| Crystal | Case | Method | Remark | Result |
|---|---|---|---|---|
| bare Ru(0001) | reaction [C4H9S]* + Ta(NtBu)(NMe2)3 → NMe2* + [C4H9S]Ta(NtBu)(NMe2)2 (Ta(NtBu)(NMe2)3 = (tert-butylimido)tris(dimethylamido)tantalum) at a full inhibitor layer of butanethiol (bound by BuSH → C4H9S* + ½ H2; 5.7 per nm²), less one molecule per cell,, 1.57 nm² cell, gas at 10 Pa | transition-state theory on rev-vdW-DF2//r2SCAN+rVV10 | not checked against measurements; from a constrained structure, not a true saddle; the final products' energy is unknown; with estimated vibrations | lg(r_net / s⁻¹) per site, competing pathways excluded, T = 150 °C -62.5; lg(r_net / s⁻¹) per site, competing pathways excluded, T = 250 °C -51.9; lg(r_net / s⁻¹) per site, competing pathways excluded, T = 350 °C -44.6 |
| amorphous MoO3 with 4.1 OH per nm² (a model of molybdenum's native oxide) | reaction [C2H5O]* + HfCl4 → Cl* + [C2H5O]HfCl3 at a full inhibitor layer of ethanol (bound by EtOH + OH* → C2H5O* + H2O; 3.4 per nm²), less one molecule per cell,, 1.46 nm² cell, gas at 10 Pa | transition-state theory on r2SCAN+rVV10 | not checked against measurements; in the adsorbed product the ligand only bridges to the surface; no saddle was found; one patch of a glass that a learned potential made; other bonds change too; the product can fall back, so it assumes a further step that takes 1 s; the products lie above the transition state; with estimated vibrations | lg(r_net / s⁻¹) per site, competing pathways excluded, T = 150 °C 0.9; lg(r_net / s⁻¹) per site, competing pathways excluded, T = 250 °C 2.2; lg(r_net / s⁻¹) per site, competing pathways excluded, T = 350 °C 3.9 |
| α-cristobalite SiO₂(101) with a surface Si-H density of 4.9 nm⁻² | reaction Si-H* + Hf(MeCp)2Me(OMe) → Si-Hf(MeCp)2(OMe)* + CH4 (Hf(MeCp)2Me(OMe) = methoxo(methyl)bis(methylcyclopentadienyl)hafnium), A = 1.63 nm², P = 10 Pa | transition-state theory on HSE06-D3(BJ)//r2SCAN+rVV10 | r2SCAN+rVV10 missed its lab check on sticking probabilities; with estimated vibrations | lg(r_net / s⁻¹) per site, competing pathways excluded, T = 150 °C -17.0; lg(r_net / s⁻¹) per site, competing pathways excluded, T = 250 °C -14.6; lg(r_net / s⁻¹) per site, competing pathways excluded, T = 350 °C -12.9; lg(r_net / s⁻¹) per site, competing pathways excluded, T = 450 °C -11.7 |
| clean (110) surface of tungsten | reaction [C8H17S]* + Hf(NMe2)4 → NMe2* + [C8H17S]Hf(NMe2)3 (Hf(NMe2)4 = tetrakis(dimethylamido)hafnium) at a full inhibitor layer of 1-octanethiol (bound by OctSH → C8H17S* + ½ H2; 6.1 per nm²), A = 1.48 nm², P = 10 Pa | transition-state theory on optB88-vdW//r2SCAN+rVV10 | not checked against measurements; an inhibitor lifts off the surface, over an unknown barrier; from a constrained structure, not a true saddle; the final products' energy is unknown; with estimated vibrations | lg(r_net / s⁻¹) per site, competing pathways excluded, T = 150 °C -127.4; lg(r_net / s⁻¹) per site, competing pathways excluded, T = 250 °C -104.4; lg(r_net / s⁻¹) per site, competing pathways excluded, T = 350 °C -88.7 |
| amorphous HfO₂ surface bearing 6.7 OH groups per nm² | reaction Hf(NO3)4 → Hf(NO3)3* + NO3* at a full inhibitor layer of acetic acid (bound by AcOH + OH* → C2H3O2* + H2O; 6.7 per nm²), A = 1.19 nm², P = 10 Pa | transition-state theory on rev-vdW-DF2//r2SCAN+rVV10 | not checked against measurements; a higher saddle may lie on the way; a surface atom is drawn up, over an unknown barrier; no saddle was found; one patch of a glass that a learned potential made; the product can fall back, so it assumes a further step that takes 1 s; the products lie above the transition state; with estimated vibrations | lg(r_net / s⁻¹) per site, competing pathways excluded, T = 150 °C -26.5; lg(r_net / s⁻¹) per site, competing pathways excluded, T = 250 °C -23.8; lg(r_net / s⁻¹) per site, competing pathways excluded, T = 350 °C -22.5 |
| clean CoSi₂(111) terminated by a Si-Co-Si trilayer | reaction C5H14NSi* → CH3* + C4H11NSi* at a full inhibitor layer of (dimethylamino)trimethylsilane (bound by SiMe3(NMe2) → SiC5H14N* + H*; 2.7 per nm²), surface cell area 1.10 nm² | transition-state theory on rev-vdW-DF2//r2SCAN+rVV10 | r2SCAN+rVV10 missed its lab check on layers' densities and losses; faster ways of decomposing weren't searched; the products may lie far above their lowest places; with estimated vibrations | lg(r_net / s⁻¹) per site, competing pathways excluded, T = 150 °C -16.2; lg(r_net / s⁻¹) per site, competing pathways excluded, T = 250 °C -10.7; lg(r_net / s⁻¹) per site, competing pathways excluded, T = 350 °C -6.9; lg(r_net / s⁻¹) per site, competing pathways excluded, T = 450 °C -4.2 |
| amorphous Al₂O₃ surface bearing 7.2 OH groups per nm² | reaction O-H* + SiH2Cl2 → O-SiH2Cl* + HCl, A = 1.11 nm², P = 10 Pa | transition-state theory on r2SCAN+rVV10 | this method missed its lab check on sticking probabilities; a lower path may exist; an adduct forms first, over the path's highest saddle; includes a surface proton's move; one patch of a glass that a learned potential made; other bonds change too; the saddle covers only part of the step; the slab has a lower form | lg(r_net / s⁻¹) per site, competing pathways excluded, T = 150 °C 3.5; lg(r_net / s⁻¹) per site, competing pathways excluded, T = 250 °C 2.7; lg(r_net / s⁻¹) per site, competing pathways excluded, T = 350 °C 2.3; lg(r_net / s⁻¹) per site, competing pathways excluded, T = 450 °C 1.9 |
| bare TiN(100) | reaction RuO4 → RuO3* + O* at a full inhibitor layer of diethyl sulfide (bound by Et2S → C2H5S* + C2H5*; 2.2 per nm²), less one molecule per cell,, 1.78 nm² cell, gas at 10 Pa | transition-state theory on optB88-vdW//r2SCAN+rVV10 | not checked against measurements; from a constrained structure, not a true saddle; no saddle was found; other bonds change too; with estimated vibrations | lg(r_net / s⁻¹) per site, competing pathways excluded, T = 150 °C 4.3; lg(r_net / s⁻¹) per site, competing pathways excluded, T = 250 °C 4.3; lg(r_net / s⁻¹) per site, competing pathways excluded, T = 350 °C 4.2 |
| AlN(0001), with NH2 on three in four of the top Al atoms and NH3 on the rest, carrying the product of N-H* + MoO2(acac)2 → N-MoO(OH)(acac)2* | reaction MoO(OH)(acac)2* + H2 → (MoO(OH)(acac)2·H2)* (with its H-H bond parted), A = 1.00 nm², P = 10 Pa | transition-state theory on HSE06-D3(BJ)//r2SCAN+rVV10 | not checked against measurements; its electronic state is in doubt; the path was followed in a higher electronic state; the polar slab has an unscreened field; the precursor's own reaction is doubtful; the product can fall back, so it assumes a further step that takes 1 s; the reference surface relaxed to a lower form; with estimated vibrations | lg(r_net / s⁻¹) per site, competing pathways excluded, T = 150 °C -14.5; lg(r_net / s⁻¹) per site, competing pathways excluded, T = 250 °C -11.0; lg(r_net / s⁻¹) per site, competing pathways excluded, T = 350 °C -9.8; lg(r_net / s⁻¹) per site, competing pathways excluded, T = 450 °C -9.8 |
| clean (110) surface of molybdenum | reaction Mo(CO)6 → Mo(CO)5* + CO* at a full inhibitor layer of (dimethylamino)dimethyl(octyl)silane (bound by SiMe2(nOct)(NMe2) → SiC12H28N* + ½ H2; 2.6 per nm²), A = 1.54 nm², P = 10 Pa | transition-state theory on rev-vdW-DF2//r2SCAN+rVV10 | not checked against measurements; from a constrained structure, not a true saddle; other bonds change too; the final products' energy is unknown; the inhibitors move aside, over an unknown barrier; the top may be a constrained point on the way into the layer; with estimated vibrations | lg(r_net / s⁻¹) per site, competing pathways excluded, T = 150 °C -37.9; lg(r_net / s⁻¹) per site, competing pathways excluded, T = 250 °C -31.3; lg(r_net / s⁻¹) per site, competing pathways excluded, T = 350 °C -26.8 |
| clean (100) surface of copper | reaction Ru(EtCp)2 → Ru(EtCp)* + EtCp* (Ru(EtCp)2 = bis(ethylcyclopentadienyl)ruthenium), A = 1.01 nm², P = 10 Pa | transition-state theory on r2SCAN+rVV10 | this method missed its lab check on sticking probabilities; crowded by its periodic images; with estimated vibrations | lg(r_net / s⁻¹) per site, competing pathways excluded, T = 150 °C -7.8; lg(r_net / s⁻¹) per site, competing pathways excluded, T = 250 °C -5.8; lg(r_net / s⁻¹) per site, competing pathways excluded, T = 350 °C -5.0; lg(r_net / s⁻¹) per site, competing pathways excluded, T = 450 °C -4.3 |
| a-Si₃N₄ with 4.3 F/nm² and 4.3 NH/nm² | reaction Hf(OtBu)4 → Hf(OtBu)3* + OtBu* (opening one of the surface's Si-N bonds; Hf(OtBu)4 = tetrakis(tert-butoxo)hafnium), A = 1.16 nm², P = 10 Pa | transition-state theory on HSE06-D3(BJ)//r2SCAN+rVV10 | r2SCAN+rVV10 missed its lab check on sticking probabilities; a higher saddle may lie on the way; crowded by its periodic images; its edge-sharing tetrahedra may be unusually reactive; one patch of a glass that a learned potential made; the product can fall back, so it assumes a further step that takes 1 s; the slab has a lower form; with estimated vibrations | lg(r_net / s⁻¹) per site, competing pathways excluded, T = 150 °C -5.9; lg(r_net / s⁻¹) per site, competing pathways excluded, T = 250 °C -8.4; lg(r_net / s⁻¹) per site, competing pathways excluded, T = 350 °C -10.0; lg(r_net / s⁻¹) per site, competing pathways excluded, T = 450 °C -11.2 |